Computed values

formula & space group & theory & result \\
\hline
C$_{13}$H$_{18}$ClNO$_2$ & #2 & HSE06 hybrid DFT & calculated least direct gap 3.93 eV; calculated band gap with spin-orbit coupling 3.83 eV \\
CsK3Br4 & Cmmm & HSE06 hybrid DFT & calculated band gap 5.51 eV \\
La-Au-In compound LaAu$_3$In & #63 & r2SCAN meta-GGA & states at Fermi level with spin-orbit coupling 0.49 per eV per atom \\
barium vanadium oxide BaV$_6$O$_{11}$ & #63 & r2SCAN+U & elastic constant (C44) 97.9 GPa; elastic constant (C55) 86.4 GPa; elastic constant (C66) 52.5 GPa \\
strontium palladium copper silicide Sr$_2$Pd$_3$CuSi$_2$ & #156 & r2SCAN meta-GGA & mean Bader basin volume (Sr) 20.1 Å³; mean Bader basin volume (Pd) 22.9 Å³; mean Bader basin volume (Cu) 17.1 Å³; mean Bader basin volume (Si) 20.2 Å³ \\
lead cadmium plutonium oxide Pb$_2$CdPuO$_6$ & #12 & r2SCAN meta-GGA & volume 15.5 Å³/atom \\
Zr-Nb-Ru compound Zr$_4$NbRu$_5$ & #123 & r2SCAN meta-GGA & bulk modulus 202 GPa \\
SnHf$_4$C$_2$Sb & #187 & r2SCAN meta-GGA & band centre from the Fermi level (filled shells, C 2p) -3.91 eV; electrons per atom (filled shells, Sb 5s) 1.5; band centre from the Fermi level (filled shells, Sb 5s) -10.21 eV; electrons per atom (filled shells, Sb 5p) 3.5; band centre from the Fermi level (filled shells, Sb 5p) -3.78 eV \\
sodium technetium oxide Na$_3$TcO$_5$ & #152 & r2SCAN meta-GGA & volume 13.0 Å³/atom \\
nickel iron oxide NiFe$_5$O$_8$ & #12 & r2SCAN+U & mean Bader basin volume (Ni) 8.5 Å³; mean Bader basin volume (Fe) 8.5 Å³; mean Bader basin volume (O) 12.1 Å³ \\
BaCaAg2As2 & P-3m1 & r2SCAN+rVV10 shifted to the HSE06 gap & refractive index at long wavelengths 3.57; electronic permittivity 12.7; refractive index at 589 nm 4.12; birefringence at long wavelengths 0.554; birefringence at 589 nm 0.237; onset of direct absorption at 1 per μm 0.61 eV \\
Hf-Ir-Zn compound Hf$_3$IrZn$_2$ & #164 & r2SCAN meta-GGA & nearest neighbours (Hf–Zn) 2.82 Å; nearest neighbours (Hf–Ir) 2.83 Å \\
Ba-Mg-Zn compound Ba$_2$Mg$_{15}$Zn$_2$ & #166 & r2SCAN meta-GGA & elastic constant (C11) 61.3 GPa; elastic constant (C12) 23.4 GPa; elastic constant (C13) 13.2 GPa; elastic constant (C33) 76.7 GPa; elastic constant (C44) 19.5 GPa; elastic constant (C14) -0.2 GPa \\
RhSi$_4$P$_4$ & #1 & r2SCAN meta-GGA & wavelength (dip in reflectance) 700 nm; reflectance (dip in reflectance) 24 % \\
barium calcium tin oxide BaCaSn$_2$O$_6$ & #26 & r2SCAN meta-GGA & mean Bader basin volume (Ba) 21.1 Å³; mean Bader basin volume (Ca) 12.3 Å³; mean Bader basin volume (Sn) 9.7 Å³; mean Bader basin volume (O) 13.5 Å³ \\
strontium bismuth fluoride SrBi$_2$F$_{11}$ & #72 & r2SCAN meta-GGA & wavelength (dip in reflectance) 720 nm; reflectance (dip in reflectance) 2 % \\